Calculated properties

compound & system & functional & result \\
\hline
first transition state in the aqueous cleavage of the B-O bond of B(OH)2-OSi(OH)3 (a cluster model of borosilicate glass) by F⁻ & 6 further explicit waters, etchant at 1 mol/L, associative path; at this point: B-F forms & ωB97M-V/SMD//B3LYP-D4 & Wiberg bond order (WBO) of the boron–oxygen bond to the leaving group 0.91; charge of the central B in Knizia's intrinsic atomic orbital scheme 0.92 e; IAO-derived partial atomic charge on the O being displaced -0.88 e; Wiberg bond order (WBO) of the forming boron–fluorine bond 0.23 \\
first intermediate in the aqueous cleavage of the B-O bond of BF2-OSi(OH)3 (a cluster model of borosilicate glass) by H2F3⁻ & 3 further explicit waters, etchant at 1 mol/L, associative path; at this point: adduct & ωB97M-V/SMD//B3LYP-D4 & Wiberg bond order (WBO) of the boron–oxygen bond to the leaving group 0.80; charge of the central B in Knizia's intrinsic atomic orbital scheme 1.01 e; IAO-derived partial atomic charge on the O being displaced -0.92 e \\
intermediate in the aqueous cleavage of the B-O bond of B(OH)F-OSi(OH)3 (a cluster model of borosilicate glass) by two HF & 3 further explicit waters, etchant at 1 mol/L, its parts already together, associative path; at this point: adduct & ωB97M-V/SMD//B3LYP-D4 & Wiberg bond order (WBO) of the boron–oxygen bond to the leaving group 0.81; charge of the central B in Knizia's intrinsic atomic orbital scheme 1.04 e; IAO-derived partial atomic charge on the O being displaced -0.92 e \\